Within r2SCAN, LaLuAg2Cu2Zn6 (Imm2) (+0.8% biaxial strain in the (010) plane) is found to have a longest Lu–X distance (X = first-shell neighbor) of 3.021 Å and an ε_zz (z normal to the (010) plane) of -0.636 %.

YLu₃Zr₂P₆ (Amm2, No. 38) (+1.5% biaxial strain in the (010) plane) was studied in r2SCAN, where its longest Lu–X distance (X = first-shell neighbor) equals 2.822 Å and its ε_zz (z normal to the (010) plane) equals -0.356 %.

Within r2SCAN, LuWO₄ (P2/c, No. 13) (+1.6% biaxial strain in the (010) plane) is found to have a longest Lu–X distance (X = first-shell neighbor) of 2.297 Å and an ε_zz (z normal to the (010) plane) of -1.908 %.